hexagonal BN, Si-on-B substitution next to the N vacancy, at the measured lattice, charge +1, spin 1/2, about C2 symmetry, nucleus: N with 2 B at 1.44 to 1.47 Å and 1 Si at 1.71 Å, 2.83 Å from the atom with the most spin, mean of 2 alike | HSE06 | nitrogen-14 hyperfine interaction tensor eigenvalue closest to zero: 4.19 MHz | nitrogen-14 hyperfine interaction tensor eigenvalue with the middle absolute value: 4.50 MHz | largest-magnitude principal value of the ¹⁴N hyperfine tensor: 8.88 MHz | core polarisation term of the ¹⁴N isotropic HFCC: -1.14 MHz
strontium- and tin-codoped wurtzite AlN, with 12.5% and 12.5% of cation sites occupied, respectively, stress-free, single Al36Sr6Sn6N48 special quasirandom structure, collective polarization reversal through the hexagonal-BN-like intermediate | HSE06 on r2SCAN+rVV10 geometries (remark: not checked against measurements) | ferroelectric switching energy barrier: 275.6 meV per formula unit
cleavage of the Ge–Si bond by aqueous OH⁻ in the Ge(SiH3)(OH)2-SiH3 cluster model of SiGe, with 2 extra explicit water molecules and 1 M etchant, via an associative route | ωB97M-V/C-PCM//B3LYP-D4 (remark: this method missed its lab check) | relative free energy of the product complex (PC) at 25 °C, with the sum of the isolated reactants set to zero: -32.2 kJ/mol
Ti2AlN (P6_3/mmc), cleavage on the (0001) plane, MAX phase, cleaved between atomic planes 2.24 Å apart, Ti-terminated on one side and Al-terminated on the other | r2SCAN+rVV10 on r2SCAN geometries (remark: not checked against measurements; r2SCAN probably overstates the clean faces' magnetism) | relaxed W_sep (1×1 cell, total for the two surfaces): 5.07 J/m^2 | unrelaxed cleavage energy (total for both faces): 5.08 J/m^2 | ideal cleavage strength (rigid separation, estimated at the opening where the r2SCAN stress peaks): 29.7 GPa
V_O + F near the Al2SiO5/GaN(0001) interface, 0.8 Å into amorphous Al2SiO5 from interface 1 (Ga face, (0001), of GaN) | HISS (remark: one site in one model; shallow levels aren't counted) | stable charge state q for EF anywhere in the GaN band gap: 1 e
α-cristobalite SiO2(101) with 4.9 single silanols per nm², reaction O-W(NtBu)2(NMe2)* + OH → O-W(NtBu)2(OH)* + NMe2 (ligand's substitution by a radical; following O-H* + W(NtBu)2(NMe2)2 → O-W(NtBu)2(NMe2)* + HNMe2; the grafted W is bonded to one O of the surface), 1.63 nm² cell | ωB97M-V//r2SCAN+rVV10 (remark: not checked against measurements; the surface has already gained unpaired spins) | adsorption energy prior to reaction, negative for binding: -1.78 eV
ordered Sc0.125Al0.875N (Cm), K-on-Sc substitution, alloy with an ordered atomic arrangement | DD-RSH-CAM | closest potassium–nitrogen distance, charge state +2: 2.31 Å | magnitude of the K displacement from its lattice site for defect charge +2: 0.04 Å | closest potassium–nitrogen distance, charge state +1: 2.30 Å | magnitude of the K displacement from its lattice site for defect charge +1: 0.06 Å | closest potassium–nitrogen distance, charge state 0: 2.27 Å | magnitude of the K displacement from its lattice site for defect charge 0: 0.19 Å
tetragonal PbTiO3 (P4mm), K-on-Pb substitution | HSE06 + a hydrogenic model with r2SCAN's band mass (remark: the host's gap is unsure; not checked against measurements) | ε(0/−) − Ev: 0.00 eV | Ec − ε(0/−): 3.12 eV
the reaction Ni(EtCp)2* → Ni(cyclo[C(CHCH3)CHCHCHCH])(EtCp)* + H* on Ni/Si-terminated NiSi(111) precovered with 3.9 I per nm², 1.54 nm² cell | harmonic transition-state theory on RPBE//rev-vdW-DF2 (remark: the layer rearranges into a higher form than its reference, and a lower one may exist; may be too fast, as any rise to the separated fragments isn't counted; the reactant is unbound in this method, so this means little) | log₁₀ of the forward rate constant kf (s⁻¹) at 200 °C: 5.2 | log₁₀ of the forward rate constant kf (s⁻¹) at 300 °C: 6.6 | log₁₀ of the forward rate constant kf (s⁻¹) at 400 °C: 7.6
V_O + F near the Si4O5N2/Si(001) interface, 4.7 angstroms inside the Si4O5N2 (amorphous) from interface 1 | HSE06 (remark: one site in one model; not checked against measurements) | binding energy Eb with respect to a free F atom (EF at Si mid-gap, Eb > 0 if bound): 5.77 eV
individual Cu adatom on Pt(111) at +1.5% (tensile) in-plane biaxial strain | transition-state theory on r2SCAN+rVV10 with PBEsol's prefactor (remark: not checked against measurements; the slab's magnetism may be an artefact) | k_hop per path along the easiest direction (T = 25 °C): 9.3e+08 s⁻¹ | k_hop per path along the easiest direction (T = 100 °C): 4.6e+09 s⁻¹ | k_hop per path along the easiest direction (T = 250 °C): 2.8e+10 s⁻¹ | k_hop per path along the easiest direction (T = 400 °C): 7.7e+10 s⁻¹
bare (100)-oriented germanium surface with asymmetric dimers in a primitive (2×2) pattern, surface Ge atom (bonded to 3 Ge, and to Zr of the adsorbate; 0.4 Å below the adsorbate-free surface's top heavy atom; one of 2 alike) beside the adsorbed product of the step ZrCl4 → ZrCl3* + Cl*, surface concentration Γ = 0.78 nm⁻² | r2SCAN on r2SCAN+rVV10 geometries (remark: the product may have lower forms) | Ge Bader charge (ground state): -0.22 e | Q_Bader of Ge (final state, incl. core-hole charge): -0.49 e | initial-state Ge 3d5/2 CLS range over like atoms (max − min): 0.08 eV
Mo (Im-3m), randomly placed Re atoms on Mo sites, defect-to-lattice-site ratio 25.0:100 | GGA-PBEsol | typical Re–Re nearest-neighbor distance: 2.70 Å | typical nearest-neighbor distance from Re to Mo: 2.68 Å | typical Mo–Mo nearest-neighbor distance: 2.68 Å
fluorinated wz-ZnO(10-10), 11.9 F nm⁻², ligand transfer F* + TiBr4 → Br* + TiFBr3, which hands Br to a top Zn atom (originally bonded to 4 F and 1 O), surface area of 1.34 nm² per cell | RPBE//r2SCAN+rVV10 (remark: not checked against measurements; a ligand has nearly transferred in the adsorbed state; the surface is metastable, as it has a lower form) | pre-reaction adsorption energy, negative for a bound state: 1.28 eV
TaN (P-6m2), Hf-on-Ta substitution, Δμi ≤ 0 and vacancy E_f ≥ 0 as the only bounds on the rich limits, no limits from other compounds | r²SCAN (remark: not checked against measurements) | Hf impurity formation energy in the Ta-rich limit, referenced to bulk Hf: -0.35 eV | Hf impurity formation energy in the N-rich limit, referenced to bulk Hf: -3.00 eV
amorphous In-Ga-Zn oxide (In:Ga:Zn = 2:1:1), In atom (bonded to 5 O; 3.90 Å from the defect) at an O vacancy with one H 2.1 Å away (charge -1; as H on metal; the missing O was bonded to 2 Ga and 1 Zn; the metals nearest to the vacant site are Ga at 1.6 Å, Zn at 1.9 Å, Ga at 1.9 Å, Ga at 2.7 Å and Zn at 3.4 Å) | r²SCAN (remark: not checked against measurements; a learned potential made the glass; it may ionize in a larger cell; metals trap two of the electrons, and in HSE06 such forms are almost never as stable as charge +1; without the cell's charged background, about 0.2 eV higher per unit of positive charge; with the core hole its sign may differ) | In 1s XPS binding energy shift (initial-state approximation) referenced to the mean of all In sites in the defect-free film: 0.15 eV | In 1s binding energy shift without final-state effects, relative to the same atom in the absence of the defect: 0.04 eV